Computed values

Q: What does RPA@PBEsol//r²SCAN+rVV10 give for EtSH adsorbed on fluorinated monoclinic HfO2(-111), with 18.3 F per nm² (intact molecule, surface coverage 0.76 nm^-2) (remark: not checked against measurements; the surface is metastable, as it has a lower form; a bond of the surface opens)?
A: The adsorption energy, defined as E(adsorbate/surface) − E(surface) − E(free adsorbate) is -0.84 eV.

Task: estimate the r2SCAN result for O_i diffusion in osmium (P6_3/mmc) (at the highest-energy saddle point for 3D diffusion, O coordinated by 4 Os).
Answer: shortest oxygen-osmium distance 1.88 Å, distance from O to the nearest ideal Os lattice site 1.56 Å and site-to-site distance d for the O jump 1.59 Å

Task: estimate the r²SCAN molecular dynamics result for one impact of a neutral 50 eV Ar atom on bare Si(100), with buckled dimers (p(2×2)) (incident at 75° from the normal, on a line that passes 0.90 Å from Si at the top and 1.96 Å from Si 0.7 Å below the top, slab at 0 K, depths below the host's highest atom, negative above it) (remark: one trajectory, not a mean).
Answer: rise in potential energy 112.8 fs into the simulation 6.71 eV and rise in potential energy 153.3 fs into the simulation 8.21 eV

Task: estimate the PBE0-D3(BJ)/SMD//B3LYP-D4 result for the aqueous cleavage of the Si-N bond of SiF-NH at a corner of the cage Si4(NH)6, whose other corners bear H (a cluster model of silicon nitride) by acid hydrolysis with H3O⁺ (associative pathway, 3 additional explicit waters, etchant concentration 1 mol/L) (remark: this method missed its lab check).
Answer: G(reactant complex) − G(separated reactants) at 25 °C -7.4 kJ mol⁻¹, first transition-state free energy referenced to the reactants at infinite separation (silicon–oxygen bond formation, 25 °C) 12.9 kJ mol⁻¹, G_rel of the intermediate (adduct, 25 °C, separated reactants as reference) -23.3 kJ mol⁻¹, Gibbs free energy ΔG at 25 °C of the second transition state, involving cleavage of the Si–N bond and 3 hydrogen transfers, referenced to infinitely separated reactants -20.0 kJ mol⁻¹ and ΔG of the product complex vs. separated reactants (25 °C) -126.5 kJ mol⁻¹

Task: estimate the PBE0-D3(BJ)//ωB97X-D3(BJ) result for gaseous B2(OH)4 (name: tetrahydroxydiboron) (remark: the ion is at best metastable).
Answer: adiabatic ionisation energy 9.29 eV

Q: What does RPBE//rev-vdW-DF2 give for cyclo[CH(SiI3)CHCHCHCH]* → C5H5* + SiI3* on the Si-terminated PtSi(011) surface (b < a < c) (remark: not checked against measurements; a pose with a barely broken bond is lower)?
A: The energy change of the surface reaction, each species adsorbed on its own is -0.20 eV.

Task: estimate the transition-state theory on rev-vdW-DF2//r²SCAN+rVV10 result for the reaction [C2H3O2]* + Hf(NMe2)4 → NMe2* + [C2H3O2]Hf(NMe2)3* (Hf(NMe2)4 = tetrakis(dimethylamido)hafnium) at a full inhibitor layer of acetic acid (bound by AcOH + OH* → C2H3O2* + H2O; 5.7 per nm²), less one molecule per cell, on wurtzite CoO(0001) with 5.7 bridging OH per nm² (a model of native cobalt oxide) (A = 1.40 nm², P = 10 Pa) (remark: not checked against measurements; from a constrained structure, not a true saddle; other bonds change too; the product can fall back, so it assumes a further step that takes 1 s; the top may be a constrained point on the way into the layer; this method nearly closes the oxide's gap; with estimated vibrations).
Answer: log10 of net reaction events per site per second at 150 °C, disregarding competing reactions -30.8, log10 of net reaction events per site per second at 250 °C, disregarding competing reactions -26.3 and log10 of net reaction events per site per second at 350 °C, disregarding competing reactions -23.4

Task: estimate the ωB97M-V/C-PCM//B3LYP-D4 result for the aqueous cleavage of the Si-O bond of Si(OH)2F-OSiH3 (a cluster model of SiO2) by HF2⁻ with NH4⁺ (3 further explicit waters, etchant at 1 mol/L, its parts already together, associative path) (remark: this method missed its lab check; the change with temperature is unreliable).
Answer: base-10 logarithm of the per-bond Eyring rate in s⁻¹ at 80 °C and a pre-associated etchant concentration of 1 mol L⁻¹ 5.3

Q: What does B3LYP-D4/C-PCM give for Si(SiH3)(NH2)(OH)-SiH3 (solvent: water) (before reaction begins at the bond denoted by the dash)?
A: The Si–Si distance to the leaving group is 2.347 Å.

Task: estimate the ωB97M-V//ωB97X-D3(BJ) result for gaseous InMe2(NEtMe) (name: (ethylmethylamido)dimethylindium).
Answer: In 5p weight in the excess-electron MO of the relaxed anion 45 %, In 5s weight in the excess-electron MO of the relaxed anion 20 %, C 2p weight in the excess-electron MO of the relaxed anion 9 %, N 2p weight in the excess-electron MO of the relaxed anion 8 %, H 1s weight in the excess-electron MO of the relaxed anion 6 % and fraction of the relaxed anion's excess-electron orbital outside the occupied free-atom shells 9 %

Q: What does harmonic transition-state theory on rev-vdW-DF2 give for the reaction Ir(CH2CHCHCH2)(Cp)* → Ir(CH2CHCHCH2)* + (Cp)* on Ir(111) (remark: this method missed its lab check on barriers; the saddle is mainly another motion than the bond's breaking)?
A: The decadic logarithm of the forward rate coefficient in s⁻¹ at 200 °C is 6.1, the decadic logarithm of the forward rate coefficient in s⁻¹ at 300 °C is 7.3, the decadic logarithm of the forward rate coefficient in s⁻¹ at 400 °C is 8.1, the log₁₀(k_−1/s⁻¹), reverse step, per site with θ = 1 for each reacting adsorbate, T = 300 °C is -18.7 and the log10 of the reactive sticking probability at 300 °C is -2.0.

Q: What does HSE06 give for a Ge dopant on a Ga site in zinc blende gallium arsenide (F-43m) (net charge +1 e)?
A: The Ge–As interatomic distance (4 closest As neighbours) is 2.46 Å and the k_stretch(Ge–As) for the 4 nearest As atoms is 6.6 eV/Å².